Q: What does vdW-DF3-opt1 give for HgMg4Se5 [R-3m] (constrained to the Mg4HgS5 lattice)?
A: The computed bandgap is 0.3 eV.

Task: estimate the DFT-r2SCAN result for PbHgEu [P6_3mc].
Answer: average volume per atom 29 Å³/atom

Q: What does DFT-PBEsol give for W2ZnLu2Pb2O12 [R-3]?
A: The hole effective mass (harmonic mean over directions) is 0.966 m0.

Task: estimate the MACE-MPA-0 (machine-learned potential) result for Au2TeS [Cmc2_1].
Answer: Voigt–Reuss–Hill shear modulus 7.90 GPa, isotropic Young's modulus in the Voigt–Reuss–Hill (VRH) scheme 21.51 GPa, ν_H 0.361, longitudinal acoustic velocity (polycrystalline average) 2.039 km/s, transverse wave speed c_T in a polycrystalline solid 0.951 km/s and θ_D from the mean sound velocity 107.2 K